DFT results

silicon-rich hydrogenated amorphous silicon nitride (SiN:H) with 13% H (modelled as Si52N56H16), one N2 molecule | rev-vdW-DF2 on r2SCAN+rVV10 geometries (remark: not checked against measurements; the glass is a bond-switching model; for the intact gas, which may also react with the glass; may be too low, as a cell with no path isn't counted; in some cells the gas reacts beyond the saddle, or the gas is partly an ion, which semilocal DFT favours) | barrier to permeation (highest point of the easiest path through the glass, relative to the free gas, median over 3 cells) 4.05 eV | barrier to diffusion (highest point of the easiest path through the glass, relative to the lowest site, median over 3 cells) 4.19 eV
non-crystalline Ga2O3, one Ar atom, one amorphous cell, at the diffusion path's bottleneck, nearest atom 1.81 Å from its center in the gas-free matrix, minimum penetrant–matrix distance Ar–O 2.50 Å | PBE0-D3(BJ) on r2SCAN+rVV10 geometries (remark: not checked against measurements; a learned potential made the glass; bonds of the glass change; what the saddle joins is unconfirmed; a lower path may be missing; the top is approximate, as no saddle converged) | barrier to permeation (highest point of the easiest path through the glass, relative to the free gas) 5.01 eV | barrier to diffusion (highest point of the easiest path through the glass, relative to the lowest site) 3.92 eV
non-crystalline GeO2, one He atom, at one cell's bottleneck, in a ring of 7 Ge and 7 O atoms, centred 1.95 Å from the nearest atom of the undisturbed glass, closest contact He to O 2.32 Å | PBE0-D3(BJ) on r2SCAN+rVV10 geometries (remark: not checked against measurements; a learned potential made the glass) | barrier to permeation (highest point of the easiest path through the glass, relative to the free gas) 0.42 eV | barrier to diffusion (highest point of the easiest path through the glass, relative to the lowest site) 0.44 eV
non-crystalline Al3O3N, one Kr atom, at one cell's bottleneck, in a ring of 5 Al, 2 N and 3 O atoms, centred 1.84 Å from the nearest atom of the undisturbed glass, closest contact Kr to N 2.47 Å | PBE0-D3(BJ) on r2SCAN+rVV10 geometries (remark: not checked against measurements; a learned potential made the glass; bonds of the glass change; a lower path may be missing) | barrier to permeation (highest point of the easiest path through the glass, relative to the free gas) 6.53 eV | barrier to diffusion (highest point of the easiest path through the glass, relative to the lowest site) 3.44 eV
amorphous GeSe2, one Kr atom, at one cell's bottleneck, in a ring of 10 Ge and 10 Se atoms, centred 2.55 Å from the nearest atom of the undisturbed glass, closest contact Kr to Se 3.10 Å | r2SCAN on r2SCAN+rVV10 geometries (remark: not checked against measurements; a learned potential made the glass) | barrier to permeation (highest point of the easiest path through the glass, relative to the free gas) 0.93 eV | barrier to diffusion (highest point of the easiest path through the glass, relative to the lowest site) 0.86 eV
non-crystalline MgAl2O4, one Ar atom, at one cell's bottleneck, in a ring of 4 Al, 1 Mg and 5 O atoms, centred 1.57 Å from the nearest atom of the undisturbed glass, closest contact Ar to O 2.48 Å | r2SCAN+rVV10 (remark: not checked against measurements; a learned potential made the glass; bonds of the glass change; a lower path may be missing) | barrier to permeation (highest point of the easiest path through the glass, relative to the free gas) 4.39 eV | barrier to diffusion (highest point of the easiest path through the glass, relative to the lowest site) 3.86 eV | zero-point correction to the barrier to permeation 0.03 eV
non-crystalline Ta2O5, one triplet O2 molecule, at one cell's bottleneck, in a ring of 6 Ta and 6 O atoms, centred 1.22 Å from the nearest atom of the undisturbed glass, closest contact O to O 2.34 Å | r2SCAN+rVV10 (remark: not checked against measurements; a learned potential made the glass; bonds of the glass change; the search can miss sites where the gas takes an electron or reacts) | barrier to permeation (highest point of the easiest path through the glass, relative to the free gas) 2.45 eV | barrier to diffusion (highest point of the easiest path through the glass, relative to the lowest site) 2.82 eV | zero-point correction to the barrier to permeation 0.06 eV
non-crystalline InGaZnO4, one Ar atom, one amorphous cell, at the diffusion path's bottleneck, nearest atom 1.95 Å from its center in the gas-free matrix, minimum penetrant–matrix distance Ar–O 2.51 Å | PBE0-D3(BJ) on r2SCAN+rVV10 geometries (remark: not checked against measurements; a learned potential made the glass; bonds of the glass change; the gas only turns or shifts at the saddle; the barrier is only a lower bound for its path; a lower path may be missing; the top is approximate, as no saddle converged) | barrier to permeation (highest point of the easiest path through the glass, relative to the free gas) 3.81 eV | barrier to diffusion (highest point of the easiest path through the glass, relative to the lowest site) 2.40 eV